Computed values

| crystal | space group | system | theory | remark | surface energy [J/m2] |
|---|---|---|---|---|---|
| HgAg2SiTeSe3 | Cm | (110) face | r²SCAN+rVV10 | - | 0.4 |
| ordered ZnSiSb1.9375P0.0625 | C2 | (001) face | r²SCAN | may be polar | 0.7 |
| ZnTaO3 | P-1 | (102) surface | r²SCAN | - | 0.6 |
| InSe3 | P1 | (011) face | r²SCAN+rVV10 | - | 0.2 |